Simulation summary

r²SCAN+SOC run on tetragonal Nb4N3, Ce substitutional on Nb (4-fold site), x_Ce = 5% finished: density of states within about 0.4 eV of the Fermi level = 0.447 states/eV per atom
r²SCAN run on Ti2V2Mn [I4/mmm, no. 139], (1 0 1) slab, slab thickness = 11.8 Å finished: work function = 3.47 eV